First-principles data

compound  space group  method  remark  formation energy [eV/atom]
Nb₂Y₂C₃  C2/m  DFT-PBEsol  -  -0.51
AgCuAu2Sn2  Immm  WC  doubtful: it includes the strain energy of another functional's geometry  -0.06
AuMg₃  P6₃cm  BLYP  doubtful: it includes the strain energy of another functional's geometry  -0.50
BaHBr₂  P2/m  WC  doubtful: it includes the strain energy of another functional's geometry  -1.77
Co₂La₂Mg  C2/m  DFT-PBEsol  doubtful: it relaxed to a cell whose proportions differ from the given one's by over 8%  -0.03
BiCs₂F₆  Fm3̄m  r²SCAN+SOC  doubtful: it includes the strain energy of another functional's geometry  -2.54
KRbPt2F12  R-3m  PET-MAD-S 1.6 (machine-learned potential)  -  -1.94
ordered Hf₀.₇₅Zr₀.₂₅N  C2/c  DFT-r2SCAN  -  -2.00
Sr3RhIn3Sn2  P-62m  r²SCAN+SOC  doubtful: it includes the strain energy of another functional's geometry  -0.61
TiPt₄Si₃  Cmm2  SOGGA  doubtful: it includes the strain energy of another functional's geometry  -0.66
ordered Cs₀.₅Rb₀.₅SbS₂  C2  r²SCAN+D4+SOC  doubtful: it includes the strain energy of another functional's geometry  -0.89
Rb2Na2Pb4Sb3As  Cm  r²SCAN-L  doubtful: it includes the strain energy of another functional's geometry  -0.37